{"compound": "CuZnF5", "space_group": "C2/c", "system": "neutral vacancy on the Zn sublattice, 28-atom cell", "method": "r2SCAN+D4", "remark": "not the ground state", "net spin magnetisation per cell [μ_B]": 6, "maximum spin magnetic moment on a single atom [μ_B]": 1.123}
{"compound": "γ-MoC", "space_group": "P-6m2", "system": "Ta substituting for Mo, 1 in 18", "method": "HSE06", "electronic density of states near the Fermi level (within about 0.4 eV) [states/eV per atom]": 0.185}